Simulation summary

- Ba4SbSe2Br [I4/mmm], neutral Sb interstitial, 32-atom cell: HSE calculated widest band gap in the vicinity of the Fermi level 0.413 eV, calculated energy gap between occupied and unoccupied states 0.000 eV